rutile TiO₂ with 2 Ga_Ti and 1 V_O per 8-f.u. cell, film orientation: (110), biaxial strain: 0%, space group: Cm, configuration: lowest in energy found by DD-PBE0 on r2SCAN+rVV10 geometries (remark: not checked against measurements; for one orientation of the dopants) => calculated band-gap energy 3.54 eV
zinc blende AlN with Sc on 27.1% of the cation sites, stress-free, one quasi-random Al35Sc13N48 cell by DFT-PBEsol => lattice constant a 4.504 Å
gas-phase dissociative electron attachment e⁻ + Se(OMe)2 → Se(OMe)⁻ + OCH3 by ωB97M-V//ωB97X-D3(BJ) (remark: not checked against measurements) => thermodynamic threshold (T = 0 K) 0.55 eV
gas-phase reaction Ru(thd)2(CO)2 → Ru(thd)2(CO) + CO, thd: 2,2,6,6-tetramethyl-3,5-heptanedionato by ωB97M-V//PBE0-D3(BJ) (remark: this method missed its lab check) => DH_298 (bond dissociation enthalpy) 164.4 kJ/mol, reaction Gibbs energy, ΔrG, at T = 298 K and p = 1 bar 118 kJ/mol, reaction Gibbs energy, ΔrG, at T = 500 K and p = 1 bar 86 kJ/mol, reaction Gibbs energy, ΔrG, at T = 700 K and p = 1 bar 54 kJ/mol
alpha-cristobalite SiO₂ (101) surface, single silanol coverage 4.9 /nm², reaction O-Mg(C5H5)* + NH3 → O-Mg(NH2)* + CpH (co-reactant's ligand exchange; following O-H* + MgCp2 → O-Mg(C5H5)* + CpH; the grafted Mg is bonded to one O and one OH of the surface), periodic surface cell, 1.63 nm² by transition-state theory on ωB97M-V//r2SCAN+rVV10 (remark: r2SCAN+rVV10 missed its lab check on barriers) => log₁₀ of the rate of crossing the barrier from the gas, per free site, in s⁻¹, at p = 1 Torr and T = 200 °C -3.3, log₁₀ of the rate of crossing the barrier from the gas, per free site, in s⁻¹, at p = 1 Torr and T = 300 °C -2.4, log₁₀ of the rate of crossing the barrier from the gas, per free site, in s⁻¹, at p = 1 Torr and T = 400 °C -1.7, log10[k(100 °C)/s⁻¹], starting from the adsorbed state -7.5, log10[k(200 °C)/s⁻¹], starting from the adsorbed state -3.2, log10[k(300 °C)/s⁻¹], starting from the adsorbed state -0.4
gaseous InCl(OiPr), name: chloro(isopropoxo)indium by ωB97M-V//ωB97X-D3(BJ) => In 5s character of the orbital vacated on vertical ionization 40 %, O 2p character of the orbital vacated on vertical ionization 18 %, Cl 3p character of the orbital vacated on vertical ionization 15 %, In 5p character of the orbital vacated on vertical ionization 15 %, fraction of the orbital vacated by vertical ionization not spanned by the occupied free-atom shells 6 %, rms radius of the orbital vacated by ionization without geometry relaxation 2.1 Å
one Cs atom on a free-standing trigonal-prismatic (1H) WSe₂ monolayer missing one Se atom from its upper face by rev-vdW-DF2 on r2SCAN+rVV10 geometries (remark: the same calculation in r2SCAN+rVV10 missed its lab check) => adsorption energy at the most stable site, relative to the isolated atom (positive = bound) 2.29 eV, energy of the transition state for crossing the sheet, with the free atom as zero 7.93 eV, relative energy of the deepest site (zero: adatom on pristine sheet) -1.17 eV, transition-state energy for passing through the sheet, relative to an adatom on the pristine sheet 9.05 eV
wurtzite AlN with Ca on 12.5% of the cation sites and Zr on 12.5% of the cation sites, stress-free, one quasi-random Al36Ca6Zr6N48 cell, uniform polarization reversal through the layered hexagonal structure by r2SCAN+rVV10 (remark: this method missed its lab check; real films switch at far lower fields) => intrinsic coercive field from the maximum slope of the switching path, forward 21.3 MV/cm, backward-switching intrinsic Ec, from the steepest gradient of the energy–polarization path 19.6 MV/cm
substitutional N at the O site with added H near the interface between amorphous Al₂O₃ and bixbyite In₂O₃(001), 7.2 Å from interface 1, on the bixbyite In₂O₃ side by DFT-HSE06 (remark: one site in one model; a metastable level; the passivant doesn't stay bonded at the defect; this method missed its lab check) => ε(+3/+2) − E_VBM of bixbyite In₂O₃ 1.57 eV, ε(+2/+1) − E_VBM of bixbyite In₂O₃ 1.21 eV, ε(+1/0) − E_VBM of bixbyite In₂O₃ 0.88 eV
SiH3(NMe2) adsorbed on bare β-Mo2N(001), coverage 0.69 per nm², intact by r2SCAN+rVV10 (remark: partly dissociated, with a bond stretched by over 18%; the surface is metastable, as it has a lower form; at best metastable, as a reacted form is lower in r2SCAN+rVV10) => Bader charge on the adsorbate (net, positive for electron loss) -0.65 e, ΔΦ -0.23 eV
wurtzite AlN with Mg on 12.5% of the cation sites and Ge on 12.5% of the cation sites, stress-free, one quasi-random Al36Mg6Ge6N48 cell, single domain by DFT-HSE06 (remark: not checked against measurements) => second-order elastic constant C11 370 GPa, second-order elastic constant C12 132 GPa, second-order elastic constant C13 103 GPa, second-order elastic constant C33 347 GPa, second-order elastic constant C44 111 GPa
gas-phase reaction TaCl → Ta + Cl by PBE0-D3(BJ) (remark: spin-orbit coupling is treated only roughly; a ground state's spin is unsure) => Ta-Cl bond length to the leaving ligand in the reactant 2.248 Å, sum of Wiberg-Mayer bond orders to the leaving ligand 1.18, inverse compliance constant of the breaking bond 271 N/m, Bader charge of the leaving ligand in the reactant -0.60 e, non-ZPE-corrected dissociation energy to fragments in their unrelaxed geometries 428 kJ/mol
gaseous MoMeCl4⁻, triplet, anion of: tetrachloro(methyl)molybdenum by ωB97X-D3(BJ) => charge on the Mo atom from Hirshfeld population analysis (HPA) 0.52 e, Hirshfeld charge of the methyl ligand -0.18 e, minimum Hirshfeld charge on a single Cl atom -0.39 e, most positive stockholder (Hirshfeld) charge of any Cl atom -0.28 e, Hirshfeld spin population ρ_spin(Mo) 1.67, Hirshfeld spin population ρs(CH₃) 0.01
Br⁻ formation from gaseous TeBr₃ by electron-induced ion-pair dissociation, leaving TeBr₂⁺ by B2GP-PLYP-D3(BJ)//ωB97X-D3(BJ) (remark: not checked against measurements) => thermodynamic threshold (T = 0 K) 6.38 eV
beta-Si3N4 (P63/m), Pd on Si's site, net spin 2 μB at charge -2 and 1 μB at charge -3 by DD-r2SCAN (remark: such values missed their lab check) => vertical optical emission energy, conduction band to defect, charge -2 before capture 1.41 eV, E_opt (vertical), electron photoionization to the conduction band from charge -3 3.41 eV, vertical emission energy for radiative hole capture at charge state -3 3.54 eV, E_opt (vertical), hole photoionization to the valence band from charge -2 5.55 eV
Cl⁻ production by DEA to gas-phase CH₃CCl₃ with CH₃CCl₂ as the neutral fragment, parent molecule: 1,1,1-trichloroethane by r2SCAN-D4//ωB97X-D3(BJ) (remark: not checked against measurements) => thermodynamic threshold (T = 0 K) -0.64 eV
Al substituting for Ni at the (101) twin boundary in MnP-type NiSi, 0.99 solute atoms per nm² by LAK + Landauer transport (remark: the same calculation in r2SCAN missed its lab check on pure metals' clean boundaries; a lower structure may exist; may not be converged) => ΔRA relative to the clean boundary -0.19 fΩ m², specific resistance 1.56 fΩ m², 1 − T̄ (T̄ = mean electron transmission probability) 49.1 %, area-normalised Landauer conductance, G/A 0.3146 ×10¹⁵ S/m²
hydrogen interstitial (H_i) in a-In-Ga-Zn-O with In:Ga:Zn = 2:1:2, average over 5 sites with 2 Zn around the site by DFT-HSE06 (remark: a learned potential made the glass; probably too shallow; leaves out levels buried in the valence band) => filled Kohn-Sham level of H relative to the conduction band minimum, charge -1 -1.61 eV
amorphous Ga-Zn oxide (Ga:Zn = 1:2), O atom (bonded to 4 Zn; to 1 Ga and 3 Zn without the defect; 2.36 Å from the defect) at an O vacancy holding one H (charge -1; as H on metal; the missing O was bonded to 1 Ga and 3 Zn; nearest metals Zn at 1.5 Å, Zn at 1.6 Å, Zn at 1.8 Å, Zn at 2.0 Å and Zn at 3.3 Å) by DFT-r2SCAN (remark: such values missed their lab check; a learned potential made the glass; metals trap two of the electrons, and in HSE06 such forms are almost never as stable as charge +1) => nuclear quadrupole coupling constant C_Q of ¹⁷O -1.60 MHz, ηQ 0.50
bare m-ZrO₂(1̄11), etch step COF2(g) → COF (on 1 O and 1 Zr) + F (on 1 Zr) (COF2 breaking its C-F bond), supercell cross-section 1.33 nm² by r2SCAN+rVV10 (remark: charges from the smooth valence density) => net Bader charge on the atoms originating from the gas, with the products adsorbed -0.18 e
amorphous InGaZnO₄ with a low mass density of 5.53 g cm⁻³, Zn atom (bonded to 4 O; 2.56 Å from the defect) at interstitial H (charge +1; as a hydroxyl; nearest metals Ga at 2.3 Å, Zn at 2.6 Å, Zn at 2.7 Å, Ga at 2.9 Å and In at 3.1 Å) by DFT-r2SCAN (remark: not checked against measurements; a learned potential made the glass; without the cell's charged background, about 0.2 eV higher per unit of positive charge; with the core hole its sign may differ) => initial-state Zn 1s binding energy relative to the average for zinc in the defect-free film -0.01 eV, initial-state ΔBE(Zn 1s) vs. the same atom without the defect 0.63 eV
OH/ScSi(010) adlayer (Sc/Si-terminated substrate, cell axes c < a < b), cell cross-section 1.16 nm^2 by optB88-vdW//rev-vdW-DF2 (remark: not checked against measurements; the surface itself rearranges) => ΔEf per adsorbate at 6.9 nm^-2 vs. H₂O(g) and H₂(g), mean -1.77 eV, ΔEf per adsorbate at 8.6 nm^-2 vs. H₂O(g) and H₂(g), mean -1.75 eV, ΔEf per adsorbate at 10.3 nm^-2 vs. H₂O(g) and H₂(g), mean -1.72 eV, ΔEf per adsorbate at 12.0 nm^-2 vs. H₂O(g) and H₂(g), mean -1.65 eV, ΔEf per adsorbate at 13.8 nm^-2 vs. H₂O(g) and H₂(g), mean -1.60 eV
Ir (No. 225), Au on Ir's site at the 1/2⟨110⟩ 60° dislocation, b = 1/2⟨110⟩, line direction ⟨110⟩, slip plane (111), defect spacing of 8.1 Å along the line by DFT-PBEsol => nearest-neighbor distance of Au at the dislocation core 2.67 Å, Loewdin partial charge of the gold atom at the dislocation core 0.48 e, distance of the lowest-energy site from the dislocation core centre 4.2 Å, Voronoi excess volume of its most favourable core site before segregation 8.2 %
amorphous In-Zn oxide (In:Zn = 1:1), In atom (bonded to 6 O; 3.96 Å from the defect) at an O vacancy (charge 0; the missing O was bonded to 2 In and 1 Zn; nearest metals In at 1.7 Å, Zn at 2.0 Å, In at 2.2 Å, In at 3.1 Å and Zn at 3.8 Å) by DFT-r2SCAN (remark: such values missed their lab check, which had only other elements; a learned potential made the glass) => C_Q(¹¹⁵In) 41 MHz, ηQ 0.55
gaseous OsI4, name: osmium tetraiodide by PBE0-D3(BJ)//ωB97X-D3(BJ) (remark: not checked against measurements) => vertical ionization potential 7.89 eV, adiabatic electron affinity 3.21 eV
an isolated pair of neutral Al and I atoms, lowest electronic state found, the interaction energy over the bare nuclei's repulsion by scalar-relativistic r2SCAN (remark: not checked against measurements) => screening function at r = 0.6 Å 0.0467, screening function at r = 0.7 Å 0.0336, screening function at r = 0.8 Å 0.0237, screening function at r = 0.9 Å 0.0169, screening function at r = 1 Å 0.0123, screening function at r = 1.1 Å 0.00920
elementary step Al(N(CH₃)₂)2Cl* → Al(N(CH₃)₂)2* + Cl* over the Al–Ir-terminated (110) surface of IrAl by harmonic transition-state theory on rev-vdW-DF2 (remark: this method missed its lab check on barriers) => 200 °C forward rate constant, log10(k/s⁻¹) 6.3, 300 °C forward rate constant, log10(k/s⁻¹) 7.5, 400 °C forward rate constant, log10(k/s⁻¹) 8.4, log10 of the site-normalized backward rate constant in s⁻¹ at unit coverages, 300 °C 8.8, log10 of the fraction of gas-phase collisions with the surface that lead to reaction at 300 °C 0.0
CH on S's site in free-standing monolayer 2H-MoS2 by DFT-HSE06 (remark: a lower bound, as the guest's own compounds aren't counted; not checked against measurements) => formation energy of the neutral defect under Mo-rich conditions, with C from graphite and H from H₂ gas 1.45 eV, formation energy of the neutral defect under S-rich conditions, with C from graphite and H from H₂ gas 2.91 eV
sandwich of non-crystalline HfO₂ between TiN(001) slabs (oxygen content raised by 5.2 atoms per nm²), N atom (bonded to 5 Ti at 2.05 to 2.18 Å; 3.4 Å from the defect's centre; in the electrode's outer plane) at Mg on Hf's site (3.1 Å into the amorphous HfO2 from the electrode's outer plane) in a stack by PBEsol ΔSCF on r2SCAN geometries (remark: atoms' shifts narrowly missed their lab check; one small model of the interface; the stack has a lower, rebuilt form) => N 1s BE shift vs. the same atom without the defect -0.24 eV, initial-state N 1s binding energy shift relative to the same atom in the defect-free structure -0.29 eV, ΔEB^final(N 1s), screening term only, vs. the same atom without the defect 0.05 eV
(0001) surface of wurtzite CoO bearing 5.7 bridging OH groups per square nanometre, representing cobalt native oxide, reaction O-H* + HfCl4 → O-HfCl3* + HCl, 1.40 nm² slab cell, gas phase at 10 Pa by transition-state theory on r2SCAN+rVV10 (remark: this method missed its lab check on sticking probabilities; includes a rearrangement of the surface; other bonds change too; the products lie above the transition state; the saddle covers only an earlier part of the step; the saddle covers only part of the step; with estimated vibrations) => base-10 logarithm of the per-site net rate in s⁻¹ at 150 °C, assuming no competing reactions 2.8, base-10 logarithm of the per-site net rate in s⁻¹ at 250 °C, assuming no competing reactions 4.1, base-10 logarithm of the per-site net rate in s⁻¹ at 350 °C, assuming no competing reactions 4.1, base-10 logarithm of the per-site net rate in s⁻¹ at 450 °C, assuming no competing reactions 4.0
gas-phase oxidative addition RhCp + CH4 → RhH(CH3)Cp by r2SCAN-D4//ωB97X-D3(BJ) (remark: the same calculation in ωB97M-V missed its lab check on transition metals' reaction enthalpies) => ΔH_rxn at 298 K -89.6 kJ/mol
neutral F loss channel in DEA to gaseous BF(NH₃) leaving B(NH₃)⁻ as a loosely bound complex by CCSD(T)//ωB97X-D3(BJ) (remark: not checked against measurements) => thermodynamic threshold (T = 0 K) 3.64 eV